Formula	Method	Remark	Result
RhGe on GaAs(001)	r2SCAN with HSE06 band edges	this method failed a lab check: a barrier's change between two contacts on one III–V crystal; this method failed a lab check: a barrier's change between two nitrides or other such compounds on Si or Ge	electron barrier 0.725 eV; hole barrier 0.500 eV
Pm-3m ScPt3(100) on R-3m RbDyS2(11-20), fit 2	r2SCAN+rVV10 with HSE06 band edges	this method failed a lab check: a barrier's change between two metals on one substrate; 4f levels left out	electron barrier 0.940 eV; hole barrier 2.20 eV
interface between copper(111) and cadmium fluoride (110) (fluorite structure)	r2SCAN+rVV10 with HSE06 band edges	-	electron barrier 0.970 eV
indium phosphide (110) covered by actinium dihydride (110)	r2SCAN+rVV10 with HSE06 band edges	this method failed a lab check: a barrier's change between two metals on one substrate	electron barrier 0.0762 eV; hole barrier 1.31 eV
Cr on BeTe(110)	r2SCAN with HSE06 band edges	this method failed a lab check: a barrier's change between two contacts on one III–V crystal; this method failed a lab check: a barrier's change between two nitrides or other such compounds on Si or Ge	electron barrier 1.10 eV; hole barrier 1.30 eV
Sr$_{4}$As$_{2}$O(001) covered by SrHg(100)	r2SCAN+rVV10 with HSE06 band edges	this method failed a lab check: a barrier's change between two metals on one substrate	electron barrier 0.580 eV; hole barrier 1.17 eV
Im-3m Nb(110) on R-3 ZnPtF6(01-12)	r2SCAN+rVV10 with HSE06 band edges	this method failed a lab check: a barrier's change between two metals on one substrate	electron barrier 0.886 eV; hole barrier 3.38 eV
Co2Si on SiGe(110)	r2SCAN with HSE06 band edges	-	electron barrier 0.605 eV; hole barrier 0.429 eV
P63/mmc Ru2B3(10-12) on Pmc21 ScAlN2(010) [wurtzite (10-10)]	r2SCAN+rVV10 with HSE06 band edges	this method failed a lab check: a barrier's change between two metals on one substrate	electron barrier 2.01 eV; hole barrier 2.20 eV
Fm-3m Ag(111) on Pmn21 Ag3PSe4(010)	r2SCAN+rVV10 with HSE06 band edges	this method failed a lab check: a barrier's change between two metals on one substrate	electron barrier 0.301 eV; hole barrier 1.03 eV
In$_{4}$Sn$_{3}$O$_{12}$(001) covered by AuSn$_{4}$(001)	r2SCAN+rVV10 with HSE06 band edges	this method failed a lab check: a barrier's change between two metals on one substrate	electron barrier -0.390 eV; hole barrier 3.17 eV
gallium phosphide (110) covered by titanium carbide (100)	r2SCAN+rVV10 with HSE06 band edges	this method failed a lab check: a barrier's change between two metals on one substrate	electron barrier 0.555 eV; hole barrier 1.66 eV